Task: estimate the HSE06 on r2SCAN geometries result for an O atom (bonded to 3 Ga; 3.61 Å from the defect) at interstitial H (charge -1; as a hydroxyl; nearest metals Ga at 2.4 Å, Ga at 2.5 Å, Ga at 2.7 Å, Ga at 3.3 Å and Ga at 3.3 Å) in amorphous Ga2O3 (remark: such values missed their lab check; a learned potential made the glass; metals trap two of the electrons; includes a lasting rearrangement of the glass).
Answer: ¹⁷O QCC (C_Q) 5.57 MHz